Calculated properties

We ran DFT-r2SCAN on Mn3FeRh2As3 in Amm2 and found that its magnetic moment is 1.03 μB per atom.
We ran PET-MAD, on structures that it relaxed and DFT didn't on a (0001)-oriented surface of Mg2B in P-3m1 (remark: on the second side of (0001), next to Mg) and found that its MLIP energy of adjacent coadsorbed H2O fragments (MLIP-relaxed structures) is -2.82 eV.
We ran r2SCAN+D4 on germanium diarsenide in Pbam and found that its mass density is 5.09 g/cm3 and its energy relative to competing phases is -23 meV atom⁻¹.
When RhSbTe in P213 is calculated with r2SCAN+rVV10, the mass density is 8.81 g/cm3, the energy relative to competing phases is -66 meV atom⁻¹ and the cohesive energy of the solid is 4.24 eV per atom. When RhSbTe (pyrite type) is measured, the density is 8.96 g/cm³ (298 K, X-ray density).
We ran DFT-r2SCAN on Cs3K7Au2 in Cmmm and found that its computed energy band gap is 0.00 eV.
When Sc5PTe4 in R-3m is calculated with r2SCAN+rVV10, the ΔEf is -1.40 eV per atom.
When LiPbI3 in P-3 is calculated with DFT-r2SCAN, the magnetic moment is 0.00 μB per atom.
When a (1 0 0)-oriented surface of NaCaBi2 in P4/mmm is calculated with DFT-r2SCAN, the E_vac − EF is 3.41 eV.